Computed values

SbBr4Cl (space group P-1) by HSE06 hybrid DFT → theoretical minimum vertical gap between the valence and conduction bands 1.91 eV
niobium molybdenum oxide Nb2MoO8 (space group Cm, no. 8), non-spin-polarized by r2SCAN meta-GGA → theoretical minimum vertical gap between the valence and conduction bands 2.11 eV
PbF3 (space group R-3m), no spin by r2SCAN meta-GGA → theoretical minimum vertical gap between the valence and conduction bands 4.17 eV
barium nickel iridium oxide Ba2NiIrO6 (space group Fm-3m, no. 225) by DFT (PBE) → theoretical minimum vertical gap between the valence and conduction bands 0.42 eV